compound	space group	case	functional	remark	result
Y₃NO₃	R3̄m	-	PET-OMAD-S (machine-learned potential)	without LO-TO splitting	top optical phonon 653 cm-1
RbKSb2S4	C2	-	SG4	-	lowest optical phonon at the zone centre (negative if imaginary) 40.35 cm⁻¹
Al₆SbAs₅	Cm	-	DFT-HSE06	-	energy of formation -0.3 eV/atom
Hg4Se3S	Amm2	-4.5% uniaxial strain along [010]	MACE-MPA-0 (machine-learned potential)	-	volume 31 Å³/atom
ZrVW₄	F4̄3m	-	DFT-r2SCAN	-	volume 17 Å³/atom
PdPtNi2GeSi	P4mm	-2.4% uniaxial strain along [110], other dimensions held	MACE-MPA-0 (machine-learned potential)	-	lowest optical phonon at the zone centre (negative if imaginary) 81.90 cm⁻¹
Nb₃Cu₂	I4/mmm	at 4 GPa	DFT-HSE06	-	lowest optical phonon at the zone centre (negative if imaginary) 103.1 cm⁻¹
ZnAlPSe	R3m	-	MN15-L	-	calculated smallest direct gap 3.065 eV
Zn₂SeTe	I4̄2d	-	DFT (LDA)	-	mean electron mass 0.08 m_e
ZrVW	Imma	-	DFT-HSE06	-	density of states within about 0.4 eV of the Fermi level 0.989 states/eV per atom; highest zone-centre vibration of the computed cell 292.7 cm⁻¹
SrZnCu2As2	P-3m1	-	PET-OMat-S (machine-learned potential)	doubtful: the cell is unstable against strain in DFT	elastic constant C11 122.8 GPa; elastic constant C12 66.83 GPa; elastic constant C13 39.51 GPa; elastic constant C33 103.3 GPa; elastic constant C44 -108.2 GPa
B₂PSb	R3m	-	DFT-r2SCAN	without LO-TO splitting	top optical phonon 782 cm-1